[RPBE] 2H-tungsten diselenide, Cl–vacancy defect pair (Cl_Se–V_Se), 2H polytype, at the measured lattice, charge 0, C1 symmetry: mean Cl–W distance (defect Cl to 3 W neighbours) = 2.439 Å